Simulation summary

| crystal | space group | system | method | remark | result |
|---|---|---|---|---|---|
| gaseous CBr2 | - | name: dibromomethylene | CCSD(T)//ωB97X-D3(BJ) | not checked against measurements | vertical electron affinity 1.53 eV; adiabatic electron affinity 1.92 eV; anion vertical detachment energy 2.16 eV |
| α-quartz SiO<sub>2</sub> | P3<sub>2</sub>21, #154 | C<sub>O</sub>-C<sub>O</sub> complex, charge -1, spin 1/2, about C1 symmetry, nucleus: Si with 3 O at 1.63 to 1.66 Å and 1 C at 1.80 Å, 2.83 Å from the atom with the most spin | r2SCAN on HSE06 geometries | - | net spin on the atom (in its Voronoi cell) 0.036 electrons |
| bixbyite In2O3 | Ia-3 | Na on In's site, charge 0, on the In site with 6 O at 2.13 to 2.23 Å, atom: Na with 6 O at 2.22 to 2.31 Å, part of the defect | HSE06 ΔSCF on r2SCAN geometries | such values missed their lab check, which had only other elements | core-level Na 1s binding-energy shift (relative to Na on In's site at charge -2) 0.67 eV |
| amorphous-phase HfO<sub>2</sub>, θ(F) = 6.7 nm⁻² | - | reaction Hf* + 4 F* + 2 HBr(g) → Hf vacancy + HfF2Br2(g) + 2 HF(g) at a top Hf atom (originally bonded to 5 F and 1 O), lateral cell area of 1.19 nm² | RPBE//r2SCAN+rVV10 | r2SCAN+rVV10 missed its lab check on which materials etch; one patch of a glass that a learned potential made; the surface is metastable, as it has a lower form | overall reaction energy per atom removed 1.96 eV |
| subsurface interstitial O under the Ir(111) surface | - | the most weakly bound atom of an adsorbed layer of 10.3 O atoms/nm² (6 per cell), with the others left on the surface, most stable site up to 2.15 Å deep | rev-vdW-DF2 | - | height of O above the clean surface's top atoms -0.35 Å; distance from O to the nearest Ir 1.98 Å; distance from O to the nearest O 2.42 Å; distance from O to the nearest other O of the layer 2.42 Å; Bader charge of O -0.85 e |
| Mn→Ir substitution (Mn in place of Ir) at the Σ3 (112)[1-10] symmetric tilt GB in CsCl-structure IrAl | - | 0.88 nm² per solute atom | DFT-r2SCAN | not checked against measurements | Rice-Wang change in the work of separation per solute atom (negative if embrittling) (solute at its most stable site on either fracture surface) -1.34 eV; change in the work of separation per area (solute at its most stable site on either fracture surface) -0.24 J/m²; free-surface segregation energy from a substitutional site in bulk IrAl (negative if bound) (solute at its most stable site on either fracture surface) -1.25 eV |
| rutile-phase TiO<sub>2</sub> | - | C2/c phase, (111) film epitaxially constrained to the MoO<sub>2</sub> lattice, ideal rutile frame with a ≤ b | DFT-PBEsol | the same calculation in r2SCAN+rVV10 missed its lab check; r2SCAN+rVV10 missed a lab check of how strain shifts anatase's soft mode; undoped rutile TiO2 comes out much too soft | soft-mode frequency along a 122 cm-1; soft-mode frequency along b 122 cm-1; soft-mode frequency along c 85 cm-1; soft-mode share of the ionic permittivity along a 0.16; soft-mode share of the ionic permittivity along b 0.16; soft-mode share of the ionic permittivity along c 0.26 |
| bare (110) face of InP | - | reaction Ga(CH3)3(g) → Ga(CH3)2* + CH3* (dissociative adsorption; Ga(CH3)2 goes to the P atom and CH3 to the In atom) at two bonded surface atoms (bare In and bare P), periodic cell with a 1.47 nm² cross section | r2SCAN+rVV10 | its k-points omit Γ, so the gap may be too wide | highest occupied level of the slab (before the step, relative to vacuum) -5.61 eV; lowest unoccupied level of the slab (before the step, relative to vacuum) -3.66 eV |
| Rh deposition on a Rh(111) substrate by thermal ALD with sequential exposures to Rh(C5H5)(1,3-C4H6), O<sub>2</sub> and finally NH<sub>3</sub> | - | doses: 10 Pa for 2 s then 100 Pa for 10 s then 100 Pa for 10 s, with 5 s purges | a mean-field microkinetic model on RPBE//rev-vdW-DF2 (worse than guessing on published processes) | this model missed its lab check; the precursor already loosens a ligand as it lands; the model has no sink for the precursor's carbon, so any that stays limits growth; self-limited growth, with solid C favoured | net Rh growth per cycle (200 °C) 0.71 atoms/nm² |
| gaseous sulfur dioxide (SO2) | - | O atom (bonded to S; one of 2 alike), isolated gas-phase molecule | r2SCAN on r2SCAN+rVV10 geometries | - | Bader charge of O (ground state) -1.18 e; Bader charge of O (with the core hole, counting its charge) -0.65 e |
| 4H-SiC | P6<sub>3</sub>mc, #186 | point defect Si<sub>i</sub>, spin magnetic moments of 0 and 1 μB in charge states +4 and +3, respectively, metastable in charge state +3 | DFT-HSE06 | one charge is never the lowest (negative U); an unsure charge correction | transition level above valence band (+4/+3) 1.80 eV; transition level below conduction band (+4/+3) 1.34 eV |
| Ti | P63/mmc | slip by 1/3[-12-10] on (10-10), under 3% compressive strain along the plane's normal, counting the work against that constant stress | LDA on r2SCAN geometries | not checked against measurements | unstable stacking fault energy (also relaxed sideways) 319 mJ/m² |